Simulation summary

1. monoclinic ordered Sn0.8Ge0.2S0.2Se1.8 [Cm, #8]: r²SCAN+D3(BJ) avg. interlayer spacing 6.189 Å
2. trigonal Ag8Cu(0001) surface [P-31m, #162], 20.8 Å thick layer: HSE06 hybrid DFT electron work function 4.22 eV
3. tetragonal Fe2Ge [I4/mmm, #139]: r2SCAN meta-GGA D(E) averaged from about 0.2 eV below to about 0.2 eV above EF 0.566 states/eV per atom, average Fermi velocity 4.880 10⁵ m/s, spin polarisation near the Fermi level -49.51 %, maximum atom-resolved spin moment 2.749 μ_B
4. trigonal MoS2Se2Ta [P3m1, #156], neutral Mo self-interstitial (Mo_{i}), 36-atom cell, chemical potentials of the pure elements: optB88-vdW (remark: doubtful: it includes the strain energy of another functional's geometry) E_f 2.84 eV
5. orthorhombic potassium metaniobate [Amm2, #38], substitutional W impurity at the Nb site (W_{Nb}), sublattice concentration 1/6: HSE06 hybrid DFT (remark: doubtful: it includes the strain energy of another functional's geometry) substitution energy 3.04 eV
6. cubic PdPtSc2(110) surface [Fm-3m, #225], 6.9 Å thick layer: HSE06 hybrid DFT D(E) averaged from about 0.2 eV below to about 0.2 eV above EF 0.611 states/eV per atom
7. monoclinic tantalum diarsenide [C2/m, #12], neutral As vacancy (V_{As}) (6-fold site), cell size N_atoms = 36: r2SCAN meta-GGA mean outward relaxation of the nearest neighbours around the defect -0.031 Å, largest displacement magnitude among host-lattice atoms 0.165 Å
8. delafossite copper aluminum dioxide [R-3m, #166]: r2SCAN meta-GGA lattice parameter along the a axis 11.38 Å, cell parameter along the c axis 16.94 Å; vs measured: a = 2.86 Å (delafossite)
9. AuIn, thin (001)-oriented layer, thickness t ≈ 13 Å: r2SCAN meta-GGA computed Eg 0.00 eV
10. ScPt2Zn [P4/mmm], neutral Zn-on-Pt antisite, 32-atom cell, from the pure elements: MACE-MPA-0 (machine-learned potential) E_f 1.41 eV
11. monoclinic Ca2GePd2(100) surface [C2/c, #15], 9.4 Å thick layer: r²SCAN+SOC D(E) averaged from about 0.2 eV below to about 0.2 eV above EF 0.426 states/eV per atom
12. Hf3GaC [Cmcm], neutral Hf-on-Ga antisite, 30-atom cell: HSE06 hybrid DFT D(E) averaged from about 0.4 eV below to about 0.4 eV above EF 0.410 states/eV per atom